the aqueous cleavage of the Sn-O bond of Sn(CH3)(OH)2-OSn(OH)2CH3 (a cluster model of a tin-oxo resist) by HF2⁻ (3 further explicit waters, etchant at 1 mol/L, an alternative to the lowest path found, a path on which the metal first binds the new group) was studied in ωB97M-V/SMD//B3LYP-D4 (remark: this method missed its lab check; the metal has fewer neighbors than in many solids, so may react far more easily than its film; the metal may hold too few waters; ωB97M-V's barriers on metals are below measured ones; forms with a further bridge, which can be much lower, were left out), where its Gibbs energy barrier at 25 °C (largest rise from the reactants or any minimum reached first) equals 30.8 kJ/mol.
Within ωB97M-V/SMD//B3LYP-D4, aqueous-phase Si–H scission by OH⁻ in the Si(SiH₃)₃-H cluster model of Si (no further explicit waters, etchant at 1 mol/L, associative path) (remark: this method missed its lab check; with so few waters the barrier may be far off) is found to have a Gibbs energy barrier at 25 °C (largest rise from the reactants or any minimum reached first) of 46.0 kJ/mol and a log10 of the Eyring rate per bond in s⁻¹ (25 °C, 1 mol/L of etchant) of 4.7.
Within ωB97M-V/C-PCM//B3LYP-D4, aqueous Si–O cleavage of Si(OH)F₂-OH by the H₃PO₄/H₃O⁺ pair (3 further explicit waters, etchant at 1 mol/L, its parts already together, associative path) (remark: this method missed its lab check) is found to have a Gibbs energy barrier at 25 °C (largest rise from the reactants or any minimum reached first) of 55.1 kJ/mol and a log10 of the Eyring rate per bond in s⁻¹ (25 °C, 1 mol/L of preassociated etchant) of 3.1.
Within ωB97M-V/C-PCM//B3LYP-D4, Si–Si bond cleavage in the silicon cluster model SiH(SiH₃)(OH)-SiH₃ by OH⁻ in the presence of N(CH₃)₄⁺ in aqueous solution (3 further explicit waters, etchant at 1 mol/L, its parts already together, associative path) (remark: this method missed its lab check) is found to have a Gibbs energy barrier at 25 °C (largest rise from the reactants or any minimum reached first) of 54.4 kJ/mol and a log10 of the Eyring rate per bond in s⁻¹ (25 °C, 1 mol/L of preassociated etchant) of 3.3.
Within ωB97M-V/SMD//B3LYP-D4, Ti-O bond breaking by H₃PO₄(aq) in TiO₂ modeled as a Ti(OH)₃-OTi(OH)₃ cluster (1 further explicit water, etchant at 1 mol/L, a path on which the metal first binds the new group) (remark: this method missed its lab check; rough, as its top isn't a saddle; B3LYP-D4 and ωB97M-V disagree, so the saddle may be misplaced; the metal has fewer neighbors than in many solids, so may react far more easily than its film; the metal may hold too few waters; ωB97M-V's barriers on metals are below measured ones; forms with a further bridge, which can be much lower, were left out) is found to have a Gibbs energy barrier at 25 °C (largest rise from the reactants or any minimum reached first) of 48.4 kJ/mol and a log10 of the Eyring rate per bond in s⁻¹ (25 °C, 1 mol/L of etchant) of 4.3.
the Ge–O bond-breaking reaction in aqueous OH⁻ etching of SiGe oxide, modeled by the Ge(OH)F₂-OSiH₃ cluster (3 further explicit waters, etchant at 1 mol/L, associative path) was studied in r²SCAN-D4/SMD//B3LYP-D4 (remark: this method missed its lab check), where its Gibbs energy barrier at 25 °C (largest rise from the reactants or any minimum reached first) equals 41.8 kJ/mol and its log10 of the Eyring rate per bond in s⁻¹ (25 °C, 1 mol/L of etchant) equals 5.5.
Within r²SCAN-D4/SMD//B3LYP-D4, H₃PO₄-promoted Si–O hydrolysis in water of Si(CH₃)F₂-OSiH₃ (a cluster model of low-k organosilicate glass) (3 further explicit waters, etchant at 1 mol/L, associative path) (remark: this method missed its lab check) is found to have a Gibbs energy barrier at 25 °C (largest rise from the reactants or any minimum reached first) of 54.1 kJ/mol and a log10 of the Eyring rate per bond in s⁻¹ (25 °C, 1 mol/L of etchant) of 3.3.
Within ωB97M-V/SMD//B3LYP-D4, the aqueous cleavage of the Hf-O bond of Hf(OH)F2-OHf(OH)3 (a cluster model of HfO2) by water (3 further explicit waters, in pure water, hydrolysis) (remark: this method missed its lab check; the metal has fewer neighbors than in many solids, so may react far more easily than its film; the metal may hold too few waters; ωB97M-V's barriers on metals are below measured ones; forms with a further bridge, which can be much lower, were left out) is found to have a Gibbs energy barrier at 25 °C (largest rise from the reactants or any minimum reached first) of 62.8 kJ/mol and a log10 of the Eyring rate per bond in s⁻¹ (25 °C, in pure water) of 1.8.
low-k OSG Si-C scission by 2 HF (aqueous, cluster model Si(OH)F₂-CH₃) (3 further explicit waters, etchant at 1 mol/L, its parts already together, an alternative to the lowest path found, associative path) was studied in ωB97M-V/C-PCM//B3LYP-D4 (remark: this method missed its lab check), where its Gibbs energy barrier at 25 °C (largest rise from the reactants or any minimum reached first) equals 153.6 kJ/mol.
Within r²SCAN-D4/SMD//B3LYP-D4, the reaction Ge(GeH₃)(OH)₂-GeH₃ + HF₂⁻ (Ge-Ge cleavage, aqueous, Ge cluster model) (2 further explicit waters, etchant at 1 mol/L, direct path with no adduct) (remark: this method missed its lab check; ωB97M-V's barriers for Ge and SiGe are far above those from measured etch rates) is found to have a Gibbs energy barrier at 25 °C (largest rise from the reactants or any minimum reached first) of 108.3 kJ/mol and a log10 of the Eyring rate per bond in s⁻¹ (25 °C, 1 mol/L of etchant) of -6.2.
Within LC-ωPBE-D3(BJ)/SMD//B3LYP-D4, the wet-etch step in which F⁻ breaks the Si-N bond of SiF₂-NH in ring SiF₂NH(SiH₂NH), a cluster representing silicon nitride, in water (3 further explicit waters, etchant at 1 mol/L, associative path) (remark: this method missed its lab check; ωB97M-V's Si-N barriers are far below those from measured etch rates) is found to have a Gibbs energy barrier at 25 °C (largest rise from the reactants or any minimum reached first) of 36.9 kJ/mol and a log10 of the Eyring rate per bond in s⁻¹ (25 °C, 1 mol/L of etchant) of 6.3.
the aqueous cleavage of the Si-Ge bond of SiF3-Ge(SiH3)3 (a cluster model of SiGe) by HF2⁻ (3 further explicit waters, etchant at 1 mol/L, associative path) was studied in PBE0-D3(BJ)/SMD//B3LYP-D4 (remark: this method missed its lab check; the vibrations don't confirm a saddle; ωB97M-V's barriers for Ge and SiGe are far above those from measured etch rates), where its Gibbs energy barrier at 25 °C (largest rise from the reactants or any minimum reached first) equals 29.9 kJ/mol and its log10 of the Eyring rate per bond in s⁻¹ (25 °C, 1 mol/L of etchant) equals 7.6.